Calculated properties

When Mo2SnP [Pmn21] is calculated with PBEsol, the theoretical band gap Eg is 0.00 eV.
When Ag2SnSTeSe [No. 9] is calculated with PBEsol, the theoretical band gap Eg is 0.00 eV.
We ran AK13 on HgSe [No. 160] (with the lattice vectors of CdSe) and found that its theoretical band gap Eg is 0.00 eV. Experiment gives unstrained HgSe (F-43m) a band gap of 0.0 eV (zero-gap material).
When Sr2NiCuP2 [P-6m2] is calculated with LDA, the theoretical band gap Eg is 0.00 eV.